clean Ru(0001), reaction HfCp(NMe2)3 → Hf(C5H5)(NMe2)2* + NMe2* (HfCp(NMe2)3 = (cyclopentadienyl)tris(dimethylamido)hafnium) at a full inhibitor layer of 3-hexyne (bound by hexyne → C6H9* + ½ H2; 3.2 per nm²), less one molecule per cell,, slab cell with a surface area of 1.57 nm² | r²SCAN+rVV10 (remark: not checked against measurements) | ETS relative to the separated reactants: 1.84 eV | reaction barrier from the adsorbed state: 2.61 eV | increase in TS energy caused by the inhibitor, relative to the uninhibited surface, each at its best site: 4.32 eV | final-state energy with products adsorbed, relative to reactants at infinite separation: 0.81 eV